Calculated properties

Formula	Case	Functional	Remark	0 K thermochemical threshold energy [eV]
gas-phase ion-pair dissociation e⁻ + CHFClI → CHClI⁺ + F⁻ + e⁻	-	CCSD(T)//ωB97X-D3(BJ)	not checked against measurements	9.14
gas-phase ion-pair formation e⁻ + Ta(NtBu)Br → TaBr⁻ + NtBu⁺ (rearranged) + e⁻	-	ωB97M-V//ωB97X-D3(BJ)	not checked against measurements; a ground state's spin is unsure; spin-contaminated	10.54
gas-phase dissociative electron attachment e⁻ + triaz → (CH3)2CHNNN⁻ + iPr	parent molecule: the neutral radical of the 1,3-diisopropyltriazenido ligand	ωB97M-V//ωB97X-D3(BJ)	not checked against measurements	0.61
gas-phase DEA pathway of B(SH)₂ with B(SH)⁻ as the ionic fragment and SH as the neutral fragment	-	r2SCAN-D4//ωB97X-D3(BJ)	not checked against measurements	3.07
gas-phase dissociative electron attachment e⁻ + i-C3F7CN → CF3CFCN⁻ + CF3	parent molecule: heptafluoroisobutyronitrile	PBE0-D3(BJ)//ωB97X-D3(BJ)	not checked against measurements	0.61
the gas-phase dissociative electron attachment e⁻ + IrCl3 → IrCl2 + Cl⁻	-	PBE0-D3(BJ)//ωB97X-D3(BJ)	not checked against measurements	-0.95
the gas-phase dissociative ionization e⁻ + SbF2Cl → SbFCl + F⁺ + 2 e⁻	-	ωB97M-V//ωB97X-D3(BJ)	not checked against measurements	22.19
gas-phase dissociative electron attachment e⁻ + GeMe3(NH2) → GeMe2(NH2) + CH3⁻	-	CCSD(T)//ωB97X-D3(BJ)	not checked against measurements	3.33
gas-phase ion-pair formation e⁻ + AlMe2(SiH3) → AlMe(SiH3)⁺ + CH3⁻ + e⁻	-	r2SCAN-D4//ωB97X-D3(BJ)	not checked against measurements	9.64
gas-phase ion-pair formation e⁻ + Ru(allyl)Br(CO)2 → Ru(allyl)Br(CO)⁻ + CO⁺ + e⁻	-	B2GP-PLYP-D3(BJ)//ωB97X-D3(BJ)	not checked against measurements	13.56
O-atom loss on electron ionization of gaseous WOF₂ (products: WF₂⁺ + O + 2 e⁻)	-	r2SCAN-D4//ωB97X-D3(BJ)	not checked against measurements	16.04
dissociative attachment of an electron to an isolated Ti(OH) molecule yielding OH⁻ and atomic Ti	-	CCSD(T)//ωB97X-D3(BJ)	not checked against measurements; a ground state's spin is unsure	2.59
the gas-phase dissociative ionization e⁻ + Ni(CO)3(py) → Ni(CO)3⁺ + pyridine + 2 e⁻	py: pyridine	r2SCAN-D4//ωB97X-D3(BJ)	not checked against measurements; the double hybrid and the other functionals disagree	9.61
formation of a rearranged SeO₂Cl⁺ ion via e⁻ + SeO₂Cl₂ → SeO₂Cl⁺ + Cl + 2e⁻ in the gas phase	-	ωB97M-V//ωB97X-D3(BJ)	not checked against measurements	11.56
F⁻ production by DEA to gas-phase GeOF with GeO as the neutral fragment	-	B2GP-PLYP-D3(BJ)//ωB97X-D3(BJ)	not checked against measurements	-1.06
the gas-phase dissociative ionization e⁻ + SnH2(NHMe2) → SnH2 + HNMe2⁺ + 2 e⁻	-	CCSD(T)//ωB97X-D3(BJ)	not checked against measurements	9.37
gas-phase dissociative ionization e⁻ + Ir(iPr-amd) → Ir + iPr-amd⁺ (rearranged) + 2 e⁻	iPr-amd: N,N'-diisopropylacetamidinato	ωB97M-V//ωB97X-D3(BJ)	not checked against measurements; includes a large, rough spin-orbit shift	8.60
the gas-phase dissociative electron attachment e⁻ + Sn(GeH3)Cl3 → Sn(GeH3)Cl2 + Cl⁻	-	B2GP-PLYP-D3(BJ)//ωB97X-D3(BJ)	not checked against measurements	0.12
process IrOF₃(g) + e⁻ → IrF₃(g) + O⁺(g) + 2e⁻	-	CCSD(T)//ωB97X-D3(BJ)	not checked against measurements; some of this molecule's thresholds have a large triples correction	17.62
O⁻ production by DEA to gas-phase IrO₂Cl with IrOCl as the neutral fragment	-	ωB97M-V//ωB97X-D3(BJ)	not checked against measurements; unsure, as CCSD(T) disagrees	3.09
the gas-phase dissociative electron attachment e⁻ + CuCl(OH) → Cu(OH)⁻ + Cl	-	B2GP-PLYP-D3(BJ)//ωB97X-D3(BJ)	not checked against measurements; the double hybrid and the other functionals disagree	1.41
electron-impact ion-pair formation from gas-phase BBr₂(SH) yielding BBr₂⁺ and SH⁻	-	CCSD(T)//ωB97X-D3(BJ)	not checked against measurements	9.30
gas-phase dissociative ionization e⁻ + Ge(OH)(Me-amd) → Ge(OH) + Me-amd⁺ (rearranged) + 2 e⁻	Me-amd: N,N'-dimethylacetamidinato	ωB97M-V//ωB97X-D3(BJ)	not checked against measurements	11.81
gas-phase dissociative ionization e⁻ + SiCl2(NMe2)2 → SiCl(NMe2)2 + Cl⁺ + 2 e⁻	-	B2GP-PLYP-D3(BJ)//ωB97X-D3(BJ)	not checked against measurements	17.76
Cl-atom loss on electron ionization of gaseous WF₄Cl (products: WF₄⁺ + Cl + 2 e⁻)	-	B2GP-PLYP-D3(BJ)//ωB97X-D3(BJ)	not checked against measurements	12.22
dissociative electron attachment to gas-phase CF₃CH₂CHF₂ forming CF₃⁻ and CHF₂CH₂	parent molecule: 1,1,1,3,3-pentafluoropropane	PBE0-D3(BJ)//ωB97X-D3(BJ)	not checked against measurements	2.56
the gas-phase dissociative electron attachment e⁻ + P(NH2)2 → P(NH2) + NH2⁻	-	ωB97M-V//ωB97X-D3(BJ)	not checked against measurements; a ground state's spin is unsure	2.72
gas-phase DEA pathway of InCl₂(NSi₂H₆) with InCl₂⁻ as the ionic fragment and NSi₂H₆ as the neutral fragment	-	r2SCAN-D4//ωB97X-D3(BJ)	not checked against measurements	-0.28
the gas-phase dissociative ionization e⁻ + SnH2(SiH3) → SnH2⁺ (as loosely held pieces) + SiH3 + 2 e⁻	-	B2GP-PLYP-D3(BJ)//ωB97X-D3(BJ)	not checked against measurements	9.37
the gas-phase dissociative ionization e⁻ + Nb(NH2)2 → Nb(NH2)⁺ + NH2 + 2 e⁻	-	CCSD(T)//ωB97X-D3(BJ)	not checked against measurements	10.70
process SbH₂(NCO)(g) + e⁻ → SbH(NCO)(g) + H⁺(g) + 2e⁻	-	ωB97M-V//ωB97X-D3(BJ)	not checked against measurements	16.13
gas-phase dissociative electron attachment e⁻ + SiH(OEt)2 → SiH(OEt)⁻ + OEt	-	r2SCAN-D4//ωB97X-D3(BJ)	not checked against measurements; a structure keeps a stray imaginary mode	2.80